r2SCAN+SOC gives p-type transport in O8SeTe3 (P-1) a Seebeck coefficient at 600 K (doping 1e+18 per cm³) of 733 μV/K, a Seebeck coefficient at 600 K (doping 1e+19 per cm³) of 534 μV/K, a Seebeck coefficient at 600 K (doping 1e+20 per cm³) of 336 μV/K and a Seebeck coefficient at 600 K (doping 1e+21 per cm³) of 141 μV/K. r2SCAN+SOC predicts that electrons in titanite-type CaGe2O5 (C2/c) has a highest power factor over relaxation time (300 K) of 2.5 ×10¹⁰ W/(m K² s), a highest power factor over relaxation time (600 K) of 6.8 ×10¹⁰ W/(m K² s) and a highest power factor over relaxation time (900 K) of 12 ×10¹⁰ W/(m K² s). DFT-r2SCAN predicts that KSr(CO3)F (P-6m2) (remark: without LO-TO splitting) has a highest zone-center phonon frequency of 1441 cm⁻¹. DFT-r2SCAN gives Zn3Al2S6 (R3) (at 600 K) a lattice thermal conductivity of 5.1 W/(m K), an isotopically pure lattice thermal conductivity of 5.2 W/(m K), a lattice thermal conductivity in 100 nm grains of 2.7 W/(m K), a lattice thermal diffusivity of 2.6 mm²/s, an isochoric heat capacity of 1.93 MJ/(m³ K) and a heat capacity weighted anharmonic linewidth percent of frequency of 2.8. r2SCAN+U predicts that NiFe2(PO4)2 (P21/c) (at 300 K) has a cubic forces at classical thermal displacements percent of harmonic of 13, a four phonon percent of heat carrying phonons scattering of 6 and a tunnelling percent of conductivity of 6. DFT-r2SCAN predicts that ordered Mg0.75Zn0.25Pd (I4/mmm) has a phonon energy below which half of the resistivity at 77 K lies of 12 meV. DFT-r2SCAN predicts that TbScO3 (Pnma) (at 300 K) has a frequency below which heat is carried (50%) of 57 cm-1 and a frequency below which heat is carried (90%) of 272 cm-1. HSE06+SOC gives electrons in the conduction band of Ag2BaF2S2Sr (P4mm) a Seebeck coefficient at 900 K (doping 1e+18 per cm³) of -520 μV/K, a Seebeck coefficient at 900 K (doping 1e+19 per cm³) of -324 μV/K and a Seebeck coefficient at 900 K (doping 1e+20 per cm³) of -146 μV/K. HSE06+SOC predicts that electrons in the conduction band of AlGaO4Zn (Imma) has a Seebeck coefficient at 300 K (doping 1e+18 per cm³) of -348 μV/K, a Seebeck coefficient at 300 K (doping 1e+19 per cm³) of -163 μV/K and a Seebeck coefficient at 300 K (doping 1e+20 per cm³) of -45 μV/K. r2SCAN+SOC gives electrons in the conduction band of CdMgP4Sn2 (I-4) a Seebeck coefficient at 600 K (doping 1e+18 per cm³) of -333 μV/K, a Seebeck coefficient at 600 K (doping 1e+19 per cm³) of -160 μV/K and a Seebeck coefficient at 600 K (doping 1e+20 per cm³) of -107 μV/K. DFT-r2SCAN gives Gd2O5Ti (Pnma) a vibrational free energy (50 K) of 60 meV/atom, a vibrational free energy (100 K) of 58 meV/atom, a vibrational free energy (200 K) of 47 meV/atom, a vibrational free energy (298 K) of 29 meV/atom, a vibrational free energy (600 K) of -65 meV/atom and a vibrational free energy (1000 K) of -247 meV/atom. r2SCAN+SOC predicts that electrons in the conduction band of CdCu2GeSTe3 (Cm) (remark: The undoped crystal's own electrons and holes change the coefficient by 10 μV/K or more up to 10¹⁸ per cm³ at 300 K, up to 10¹⁹ at 600 K and up to 10¹⁹ at 900 K, and the second set's often at heavier doping and lower temperature too. Those values hang on the gap, and on giving electrons and holes the same relaxation time. r2SCAN usually makes a gap too narrow. HSE06 gives these bands a gap of 0.66 eV) has a highest power factor over relaxation time (with a coefficient of at least 100 microvolt per K, 300 K) of 2.6 ×10¹⁰ W/(m K² s) and a highest power factor over relaxation time (with a coefficient of at least 100 microvolt per K, 600 K) of 10 ×10¹⁰ W/(m K² s). HSE06+SOC predicts that electrons in the conduction band of O8Rb2Se2Sr (R-3m) has a Seebeck coefficient at 600 K (doping 1e+18 per cm³) of -491 μV/K, a Seebeck coefficient at 600 K (doping 1e+19 per cm³) of -296 μV/K and a Seebeck coefficient at 600 K (doping 1e+20 per cm³) of -122 μV/K. DFT-r2SCAN predicts that akimotoite (MgSiO3) (R-3) has a mean phonon frequency (Mg) of 353 cm-1, a mean phonon frequency (Si) of 514 cm-1 and a mean phonon frequency (O) of 552 cm-1. HSE06+SOC gives Ga2Se5 (C2/m) a undoped conductivity over relaxation time (900 K) of 0.00014 ×10¹⁸ per Ω m s. r2SCAN+rVV10 gives As4Sr5 (Cmce) (T = 600 K) a median free path (heat carriers) of 9.8 nm, a median speed (heat carriers) of 2.1 km/s and a median lifetime (heat carriers) of 3.5 ps.